[r²SCAN] orthorhombic Zr3SnN (space group Cmcm), (100) face, 3.4 Å film: workfunction = 3.44 eV
[r²SCAN] triclinic bismuth orthoniobate (space group P-1), Ir on the Nb site (IrNb) (site 1 of 2), 1 in 4: total magnetization of the cell = 2 μB, max. atomic spin moment ms = 0.800 μB